With DD-r2SCAN, we obtain for W on Hf's site next to interstitial H in monoclinic HfO2 [P21/c] (net spin 1 μB at charge +2 and 2 μB at charge +1, in a metastable form at charge +1) (remark: the pair isn't bound at some charges; such values missed their lab check) a structural relaxation energy of the q = +2 state from the atomic positions of the q = +1 state of 1.01 eV, an electron–phonon coupling strength (Huang–Rhys factor) in charge state +2, from the geometry of charge state +1 of 19, an effective phonon energy at charge +2, +2/+1 configuration coordinate of 47 meV, a structural relaxation energy of the q = +1 state from the atomic positions of the q = +2 state of 1.04 eV, an electron–phonon coupling strength (Huang–Rhys factor) in charge state +1, from the geometry of charge state +2 of 20 and an effective phonon energy at charge +1, +2/+1 configuration coordinate of 46 meV.

Calculations on the hydrogen interstitial complexed with a silicon dopant on an aluminum site (H_{i}–Si_{Al}) in alpha-Al2O3 (μ_tot(q = +1) = 1 μB, μ_tot(q = 0) = 0 μB, q = 0 in a metastable atomic configuration) with HSE06 hybrid DFT (remark: one charge is never the lowest (negative U); such values missed their lab check) yield a structural relaxation energy of the q = +1 state from the atomic positions of the q = 0 state of 2.44 eV, an electron–phonon coupling strength (Huang–Rhys factor) in charge state +1, from the geometry of charge state 0 of 42, an effective phonon energy at charge +1, +1/0 configuration coordinate of 53 meV, a structural relaxation energy of the q = 0 state from the atomic positions of the q = +1 state of 2.38 eV, an electron–phonon coupling strength (Huang–Rhys factor) in charge state 0, from the geometry of charge state +1 of 40 and an effective phonon energy at charge 0, +1/0 configuration coordinate of 54 meV.

Calculations on an oxygen divacancy (VO–VO) in ordered Hf0.5Zr0.5O2 [Pc, no. 7] (two O sites: 2 Hf + 1 Zr at d̄ = 2.11 Å, and 2 Hf + 2 Zr at d̄ = 2.19 Å, M = 0 μB (q = -2), 1 μB (q = -3)) with HSE06 hybrid DFT (remark: one charge is never the lowest (negative U); such values missed their lab check) yield a structural relaxation energy of the q = -2 state from the atomic positions of the q = -3 state of 0.85 eV, an electron–phonon coupling strength (Huang–Rhys factor) in charge state -2, from the geometry of charge state -3 of 23, an effective phonon energy at charge -2, -2/-3 configuration coordinate of 28 meV, a structural relaxation energy of the q = -3 state from the atomic positions of the q = -2 state of 0.61 eV, an electron–phonon coupling strength (Huang–Rhys factor) in charge state -3, from the geometry of charge state -2 of 15 and an effective phonon energy at charge -3, -2/-3 configuration coordinate of 28 meV.

Calculations on a vacancy of O next to a vacancy of O in α-quartz SiO2 [P3221] (net spin 1 μB at charge +1 and 0 μB at charge 0, in a metastable form at charge +1) with DD-r2SCAN (remark: one charge is never the lowest (negative U); such values missed their lab check) yield a structural relaxation energy of the q = +1 state from the atomic positions of the q = 0 state of 1.99 eV, an electron–phonon coupling strength (Huang–Rhys factor) in charge state +1, from the geometry of charge state 0 of 43, an effective phonon energy at charge +1, +1/0 configuration coordinate of 41 meV, a structural relaxation energy of the q = 0 state from the atomic positions of the q = +1 state of 2.43 eV, an electron–phonon coupling strength (Huang–Rhys factor) in charge state 0, from the geometry of charge state +1 of 38 and an effective phonon energy at charge 0, +1/0 configuration coordinate of 59 meV.

Calculations on a germanium dopant on a silicon site complexed with a carbon dopant on a silicon site (GeSi–CSi) in beta-Si3N4 [P6_3/m, no. 176] (μ_tot(q = -2) = 0 μB, μ_tot(q = -3) = 1 μB, q = -2 in a metastable atomic configuration) with DD-r2SCAN (remark: one charge is never the lowest (negative U); from an extrapolated curve; such values missed their lab check) yield a structural relaxation energy of the q = -3 state from the atomic positions of the q = -2 state of 3.34 eV.

Calculations on an oxygen dopant on a carbon site complexed with a nitrogen dopant on a carbon site (OC–NC) in 4H-SiC [P6_3mc, no. 186] (hexagonal and quasi-cubic C sites, net spin 0 μB at charge +1 and 1 μB at charge 0, metastable configuration at charge +1) with DD-r2SCAN (remark: one charge is never the lowest (negative U); such values missed their lab check) yield a structural relaxation energy of the q = +1 state from the atomic positions of the q = 0 state of 1.02 eV, an electron–phonon coupling strength (Huang–Rhys factor) in charge state +1, from the geometry of charge state 0 of 22, an effective phonon energy at charge +1, +1/0 configuration coordinate of 44 meV, an effective phonon energy at charge 0, +1/0 configuration coordinate of 36 meV and a spectral width of the emission at T = 0 K (h⁺ capture, initial q = 0) of 0.36 eV.

Calculations on the nitrogen vacancy complexed with an arsenic dopant on a nitrogen site (VN–AsN) in wurtzite GaN [P6_3mc, no. 186] (μ_tot(q = +3) = 0 μB, μ_tot(q = +2) = 1 μB, q = +2 in a metastable atomic configuration) with r2SCAN meta-GGA (remark: one charge is never the lowest (negative U); one charge would lose its carrier to a band; such values missed their lab check) yield a structural relaxation energy of the q = +3 state from the atomic positions of the q = +2 state of 0.69 eV, an electron–phonon coupling strength (Huang–Rhys factor) in charge state +3, from the geometry of charge state +2 of 34, an effective phonon energy at charge +3, +3/+2 configuration coordinate of 17 meV, a structural relaxation energy of the q = +2 state from the atomic positions of the q = +3 state of 0.86 eV, an electron–phonon coupling strength (Huang–Rhys factor) in charge state +2, from the geometry of charge state +3 of 40 and an effective phonon energy at charge +2, +3/+2 configuration coordinate of 19 meV.

With HISS, we obtain for an arsenic dopant on a gallium site (AsGa) in beta-Ga2O3 (Ga sublattice position coordinated by 4 O atoms, mean separation 1.84 Å, total spin magnetization 0 μB (charge state +2), 1 μB (charge state +1)) (remark: one charge is never the lowest (negative U); from an extrapolated curve; such values missed their lab check) a structural relaxation energy of the q = +1 state from the atomic positions of the q = +2 state of 2.31 eV and an electron–phonon coupling strength (Huang–Rhys factor) in charge state +1, from the geometry of charge state +2 of 47.

With HSE06 hybrid DFT, we obtain for Zn on Si's site next to interstitial O in diamond cubic Si [Fd-3m] (net spin 1 μB at charge -1 and 0 μB at charge -2) (remark: the pair isn't bound at some charges; such values missed their lab check) a structural relaxation energy of the q = -1 state from the atomic positions of the q = -2 state of 0.34 eV and a structural relaxation energy of the q = -2 state from the atomic positions of the q = -1 state of 0.31 eV.

With HSE06 hybrid DFT, we obtain for an osmium dopant on a gallium site (OsGa) in zinc-blende GaAs [F-43m, no. 216] (total spin moment of 1 μB in the 0 charge state and 2 μB in the -1 charge state) (remark: the spin is unsure; such values missed their lab check) a structural relaxation energy of the q = 0 state from the atomic positions of the q = -1 state of 0.16 eV, an electron–phonon coupling strength (Huang–Rhys factor) in charge state 0, from the geometry of charge state -1 of 12, an effective phonon energy at charge 0, 0/-1 configuration coordinate of 13 meV, a structural relaxation energy of the q = -1 state from the atomic positions of the q = 0 state of 0.15 eV, an electron–phonon coupling strength (Huang–Rhys factor) in charge state -1, from the geometry of charge state 0 of 11 and an effective phonon energy at charge -1, 0/-1 configuration coordinate of 13 meV.